Formula & Space group & System & experimental value & Theory & Remark & Computed band gap [eV] \\
\hline
Rb4OBr2 & I4/mmm & - & - & DD-RSH-CAM & - & 3.63 \\
Hf2SSe5Zr & P3m1, no. 156 & ε = -1.5% along [11-20], all other strain components zero & - & r2SCAN0 & - & 1.76 \\
ordered CaSe0.5Te0.5 & R3m, no. 160 & - & - & rSCAN & - & 1.90 \\
As4Ca3Cd2Cu2 & P-3m1, no. 164 & (11-20) biaxial strain, ε = -0.75% & - & LDA & doubtful: the gap is so narrow that the bands may be crossed or inverted & 0.08 \\
HgMgSb4Si2 & I-4, no. 82 & - & - & M05-2X & - & 2.72 \\
AlGa2Ir3 & P4/mmm, no. 123 & (001) biaxial strain, ε = +1.5% & - & HSE06 & - & 0.00 \\
O4SeZn & I41/a, no. 88 & at the lattice parameters of ZnMoO4 & - & HSE06 & - & 3.53 \\
Ag5Sr & F-43m, no. 216 & at 1.5 GPa & - & HSE06 & - & 0.00 \\
ordered Mg0.5Zn0.5O & P4/mmm, no. 123 & -0.5% uniaxial deformation along [110] & Mg0.5Zn0.5O (alloy): band gap 4.5 eV (film) & LDA & - & 1.78 \\
Pt2SSe5Ta & P3m1, no. 156 & - & - & r2SCAN & - & 0.00 \\
BrIPb & R-3m, no. 166 & +2% biaxial strain in (0001), no Poisson relaxation & - & HSE12s & - & 2.81 \\
CCaO3 & Imm2, no. 44 & - & - & B3PW91 & - & 6.92 \\
CuRuTa4W4 & Cmmm, no. 65 & - & - & r2SCAN & - & 0.00 \\
ordered Mg0.5Cd0.5S & Pmmn, no. 59 & - & - & r2SCAN0 & - & 3.23 \\
CaF6Rb2Zn & Fm-3m, no. 225 & - & - & AK13 & - & 8.13 \\
Zr5Hg & P4/mmm & - & - & LDA & - & 0.00 \\